Computed values

Formula; Case; Theory; Remark; S-H bond length (charge state 0) [Å]; Harmonic S-H stretch wavenumber (charge state 0) [cm-1]; Anharmonic S-H stretch wavenumber (charge state 0) [cm-1]; Harmonic S-D stretch wavenumber (charge state 0) [cm-1]; Anharmonic S-D stretch wavenumber (charge state 0) [cm-1]
Si dangling bond (backed by three O) with added SH near the interface of SiO2 on Si0.75Ge0.25(110) strained to Si; a-SiO2 side of interface 2, d = 4.3 Å; r2SCAN; "one site in one model; this method missed its lab check"; 1.345; 2665; 2572; 1913; 1865